First-principles data

Within LDA, Sn2HfGeSi2N8 in Pm is found to have a lattice parameter a of 8.158 Å, a b-axis lattice constant of 3.150 Å and a c of 8.217 Å.
Within PBEsol, Zn2SeTe in P3m1 is found to have a ΔHf of -0.5 eV atom⁻¹.
Within PBE, a 2D sheet of indium monoselenide is found to have an ionization energy of 5.8 eV.
TiNb2MnP2 in Pmn2_1, no. 31 was studied in PBEsol, where its magnetic moment per atom equals 0.3 Bohr magnetons per atom.
A sheet of InGaSeTe in P3m1 (1 layer) was studied in PBE+D3(BJ), where its ΔHf equals -0.3 eV atom⁻¹.
Within BLYP, a (100) slab of HfTiN in Pmn2_1, no. 31 (4.7 Å thick film) is found to have a density of states within about 0.2 eV of the Fermi energy of 1.006 states/eV per atom.
Within PBE, a (11-20) slab of TaNbC in P3m1, no. 156 (6.3 Å thick film) is found to have a surface energy of 3.3 J m⁻².
NiAl2 in C2/m, no. 12 was studied in PET-OMat-S (machine-learned potential), where its mean atomic volume equals 13 Å³ per atom.
Within PET-OMat-S+D3(BJ) (machine-learned potential), Cd_Mg in ordered Mg0.5Zn0.5Si0.5Ge0.5O3 in R3, no. 146 (substitution level 1/4) is found to have an energy of substitution of 4.3 eV.
A sheet of GeTiO3 in R-3 (1 layer) was studied in LDA, where its calculated band gap equals 1.7 eV.
Within AM05, Ru4GeSn3 in R3 is found to have a ΔHf of -0.1 eV atom⁻¹.
Within PBEsol, a (11-20) slab of ordered Ga0.5Sc0.5N in R3m, no. 160 (8.3 Å thick film) is found to have an average nearest-neighbor distance ⟨dNN⟩ of 1.949 Å, a separation of the film's two opposite outermost atomic planes of 6.809 Å and a closest atom–atom distance of 1.855 Å.